DFT results

* Y5AgSn3 (space group P63/mcm): r²SCAN occupation n_4d per Y atom 2.0, occupied Y 4d band center relative to the Fermi level -1.92 eV, occupation n_4d per Ag atom 9.8, occupied Ag 4d band center relative to the Fermi level -5.43 eV, occupation n_5s per Sn atom 1.4, occupied Sn 5s band center relative to the Fermi level -7.52 eV
* CeU4O10 (space group R-3m): r²SCAN+U occupation n_5d per Ce atom 1.2, occupied Ce 5d band center relative to the Fermi level -4.76 eV, occupation n_4f per Ce atom 1.0, occupied Ce 4f band center relative to the Fermi level -1.20 eV, occupation n_6d per U atom 1.4, occupied U 6d band center relative to the Fermi level -5.33 eV
* cubic CeOs$_{4}$Sb$_{12}$ (space group Im-3, No. 204): r²SCAN occupation n_5d per Ce atom 2.0, occupied Ce 5d band center relative to the Fermi level -2.92 eV, occupation n_4f per Ce atom 1.3, occupied Ce 4f band center relative to the Fermi level -0.43 eV, occupation n_5d per Os atom 7.3, occupied Os 5d band center relative to the Fermi level -2.13 eV
* tetragonal La$_{2}$Pt$_{2}$Te (space group I4/mmm, No. 139): r²SCAN+rVV10 occupation n_5d per La atom 2.2, occupied La 5d band center relative to the Fermi level -3.13 eV, occupation n_4f per La atom 0.2, occupied La 4f band center relative to the Fermi level -2.83 eV, occupation n_5d per Pt atom 8.8, occupied Pt 5d band center relative to the Fermi level -3.42 eV
* orthorhombic SrCoO$_{3}$ (space group Pna2$_{1}$, No. 33): r²SCAN+U occupation n_3d per Co atom 6.9, cobalt 3d band centre (filled states only, valence band top at zero) -3.26 eV, occupation n_2p per O atom 5.0, oxygen 2p band centre (filled states only, valence band top at zero) -2.27 eV
* orthorhombic Zr$_{2}$PtGa$_{3}$ (space group Fmmm, No. 69): r²SCAN occupation n_4d per Zr atom 3.1, occupied Zr 4d band center relative to the Fermi level -2.46 eV, occupation n_5d per Pt atom 8.9, occupied Pt 5d band center relative to the Fermi level -3.98 eV, occupation n_4s per Ga atom 1.0, occupied Ga 4s band center relative to the Fermi level -7.52 eV
* tetragonal Sc$_{3}$Pd$_{12}$Zn (space group P4/mmm, No. 123): r²SCAN occupation n_3d per Sc atom 1.7, occupied Sc 3d band center relative to the Fermi level -2.59 eV, occupation n_4d per Pd atom 9.4, occupied Pd 4d band center relative to the Fermi level -2.69 eV, occupation n_3d per Zn atom 10, occupied Zn 3d band center relative to the Fermi level -6.86 eV
* monoclinic CrPtGa (space group Cm, No. 8): r²SCAN occupation n_3d per Cr atom 5.0, occupied Cr 3d band center relative to the Fermi level -2.00 eV, occupation n_5d per Pt atom 9.0, occupied Pt 5d band center relative to the Fermi level -3.89 eV, occupation n_4s per Ga atom 1.2, occupied Ga 4s band center relative to the Fermi level -7.37 eV
* orthorhombic MoCrNiIr (space group Pmmm, No. 47): r²SCAN occupation n_4d per Mo atom 5.3, occupied Mo 4d band center relative to the Fermi level -3.17 eV, occupation n_3d per Cr atom 5.1, occupied Cr 3d band center relative to the Fermi level -2.20 eV, occupation n_3d per Ni atom 8.7, occupied Ni 3d band center relative to the Fermi level -2.36 eV
* orthorhombic BaZnOS (space group Cmcm, No. 63): r²SCAN occupation n_3p per S atom 5.3, sulfur 3p band centre (filled states only, valence band top at zero) -1.92 eV
* monoclinic Rb$_{2}$Hg$_{2}$PdBr$_{8}$ (space group C2/m, No. 12): r²SCAN+rVV10 occupation n_4p per Br atom 5.5, bromine 4p band centre (filled states only, valence band top at zero) -2.11 eV
* tetragonal TbNi2B2C (space group I4/mmm): r²SCAN occupation n_5d per Tb atom 2.0, occupied Tb 5d band center relative to the Fermi level -4.01 eV, occupation n_3d per Ni atom 8.8, occupied Ni 3d band center relative to the Fermi level -2.58 eV, occupation n_2p per B atom 2.6, occupied B 2p band center relative to the Fermi level -4.91 eV